| Crystal | Space group | System | Theory | Remark | Result |
|---|---|---|---|---|---|
| In-Ga-O in the amorphous phase (In:Ga at. ratio 1:2) | - | In atom (bonded to 5 O; 3.56 Å from the defect) at interstitial H (charge +1; as a hydroxyl; nearest metals Ga at 2.5 Å, Ga at 2.6 Å, Ga at 2.8 Å, Ga at 2.9 Å and In at 3.1 Å) | r2SCAN | such values missed their lab check, which had only other elements; a learned potential made the glass; includes a lasting rearrangement of the glass | ¹¹⁵In C_Q 214 MHz; EFG asymmetry parameter η 0.14 |
| reaction Hf(cyclo[CCHCHCHCH])Cp(NH)Cl* → HfCp(NH)Cl* + cyclo[CCHCHCHCH]* on Hf/N-terminated HfN(100) | - | - | RPBE//rev-vdW-DF2 | DFT didn't follow the whole path | forward activation barrier from the adsorbed reactant 1.24 eV |
| bare anatase TiO2(101) | - | Hf atom (in C4H12HfN2; bonded to 2 N, and to 4 O of the surface) of the adsorbed product of the step Hf(NMe2)3* → Hf(NMe2)2* + NMe2* (earlier: Hf(NMe2)4 dissociates at its bond to NMe2), coverage 0.86 per nm² | PBEsol ΔSCF on r2SCAN+rVV10 geometries | its lab check passed, but had no case like this; its calibration, in a metal, may not carry over; the product may have lower forms; less sure for a transition metal in a compound | Hf 4f7/2 BE (vs. E_vac of the adsorbate-free surface, one-point calibration to experiment) 21.26 eV |
| COOH adsorbed on Ru(10-15) precovered with 1.8 (Cp) per nm² | - | 1.69 nm² cell | r2SCAN+rVV10//rev-vdW-DF2 | the same calculation in rev-vdW-DF2 missed its lab check on clean surfaces; the clean surface's cell may differ in width | change in adsorption energy relative to the clean surface (positive = weaker binding) -0.16 eV |
| zinc-blende gallium arsenide | - | Zr_Ga defect, charge 0, spin 1/2, about D2 symmetry, nucleus: As with 3 Ga at 2.44 to 2.45 Å and 1 Zr at 2.61 Å, 2.61 Å from the atom with the most spin, mean of 4 alike | PBEsol on HSE06 geometries | - | ⁷⁵As nuclear quadrupole coupling constant -103 MHz; net spin within the atom's Voronoi cell 0.023 electrons |
| Ge–Si bond cleavage in GeH2F-SiH3 (a cluster model of SiGe) by F⁻ in aqueous solution | - | 3 additional explicit water molecules, 1 M etchant, direct pathway without adduct formation | LC-ωPBE-D3(BJ)/SMD//B3LYP-D4 | this method missed its lab check | Gibbs free energy of association of the separated reactants into the reactant complex at 25 °C 40.9 kJ/mol; Gibbs energy of the first transition state relative to the separated reactants (Ge-F forms, Ge-O forms and Ge-Si breaks, 25 °C) 164.5 kJ/mol; ΔG of the intermediate vs. separated reactants (bond broken, new group bound to the center, 25 °C) 155.7 kJ/mol; ΔG(separated reactants → TS2) at 25 °C (H transfer) 151.9 kJ/mol; ΔG(separated reactants → product complex) at 25 °C 1.3 kJ/mol |
| InGaZnO4 (amorphous, bare surface) | - | reaction WF6 → WF5* + F* (dissociative adsorption), simulation cell of area 1.16 nm² | HSE06-D3(BJ)//r2SCAN+rVV10 | r2SCAN+rVV10 missed its lab check on barriers; a lower path may exist; one patch of a glass that a learned potential made; other bonds change too | barrier height relative to the starting point of the path 0.14 eV; energy of the transition state with respect to the infinitely separated reactants -2.28 eV; activation barrier for the reverse reaction 0.35 eV |
| tetragonal lead titanate | No. 99 | Ir_Ti defect, atoms exchanged with reservoirs of the pure elements | rev-vdW-DF2 with HSE06 band edges | not checked against measurements | formation energy with the Fermi level at midgap 8.22 eV; equilibrium charge state for a mid-gap Fermi level -1 e |
| reaction AlCpI2* → AlCpI* + I* on Al/Rh-terminated RhAl(110) | - | - | harmonic transition-state theory on RPBE//rev-vdW-DF2 | an adsorbate's ring lies on the surface, and has nearly left its metal | log10 k_fwd (s⁻¹) at 200 °C 11.2; log10 k_fwd (s⁻¹) at 300 °C 11.4; log10 k_fwd (s⁻¹) at 400 °C 11.6; log₁₀(k_−1/s⁻¹), reverse step, per site with θ = 1 for each reacting adsorbate, T = 300 °C 4.4 |
| hexagonal gallium nitride | - | B_Ga-N_i complex, charge +2, Cs symmetry, local vibrational mode: the 2nd highest of 11 | r2SCAN | - | harmonic vibrational wavenumber 1120 cm-1; mode wavenumber in the harmonic approximation (defect B as B-10 rather than B-11) 1157 cm-1 |
| tungsten (W) | No. 229 | pair of carbon and oxygen interstitials, pair at 2.51 Å in a cell of 108 lattice sites, bridged by 2 host atoms, 6 W in the first shell of C, 4 in that of O | PBEsol on rescaled r2SCAN geometries | not checked against measurements; the interaction reaches far, so further shells and periodic images may matter | E_bind (> 0 attractive, < 0 repulsive) 0.508 eV |
| silicon (Si) | No. 227 | Si-site Re impurity at the 30-degree Shockley partial dislocation, Burgers vector 1/6⟨112⟩, line along ⟨110⟩, glide plane (111), core structure: glide set, with its core atoms paired along the line, one defect per 15.4 Å of line | r2SCAN | this method missed its lab check | defect–dislocation binding energy at EF = EV + 0.14 eV, positive for attraction 0.38 eV; defect–dislocation binding energy at EF = EV + 0.73 eV, positive for attraction 0.32 eV |
| amorphous In-Ga-Zn oxide (In:Ga:Zn = 1:4:1) | - | O atom (neighbours Zn at 1.85 Å (which has 4 O), Ga at 2.07 Å (4 O), In at 2.12 Å (5 O), In at 2.13 Å (6 O); 2.95 Å from the defect) at an O vacancy (charge +1; the missing O was bonded to 3 Ga; nearest metals Ga at 1.8 Å, Ga at 2.1 Å, Ga at 3.0 Å, Zn at 3.1 Å and Ga at 3.5 Å) | HSE06 on r2SCAN geometries | a learned potential made the glass; this form is never the stable one in HSE06 | s-orbital spin population in the atom's PAW sphere 0.008 electrons; p-orbital spin population in the atom's PAW sphere 0.030 electrons |
| gas-phase protolysis ScCp3 + CH3OH → Sc(CH3O)Cp2 + CpH | - | - | transition-state theory with Eckart tunneling on PBE0-D3(BJ)//ωB97X-D3(BJ) | the same calculation in ωB97M-V missed its lab check on rates; overstated, as the saddle lies below the reactants | log10(k∞/cm³ molecule⁻¹ s⁻¹) at 100 °C -10.3; log10(k∞/cm³ molecule⁻¹ s⁻¹) at 200 °C -11.1; log10(k∞/cm³ molecule⁻¹ s⁻¹) at 300 °C -11.6; log10(k∞/cm³ molecule⁻¹ s⁻¹) at 400 °C -11.9 |
| ZrCl4 on the bare (11-20) face of 4H-SiC | - | molecularly adsorbed at 0.93 per nm² | rev-vdW-DF2//r2SCAN+rVV10 | the same calculation in r2SCAN+rVV10 missed its lab check | Ead (negative values indicate attraction to the surface) -2.81 eV |
| RuCl4 + SiH(CH3)3 → RuHCl3 + SiCl(CH3)3 (gas-phase ligand exchange) | - | - | transition-state theory with Eckart tunneling on r2SCAN-D4//ωB97X-D3(BJ) | not checked against measurements; a ground state's spin is unsure | log10(k∞/cm³ molecule⁻¹ s⁻¹) at 100 °C -19.1; log10(k∞/cm³ molecule⁻¹ s⁻¹) at 200 °C -18.1; log10(k∞/cm³ molecule⁻¹ s⁻¹) at 300 °C -17.5; log10(k∞/cm³ molecule⁻¹ s⁻¹) at 400 °C -17.0 |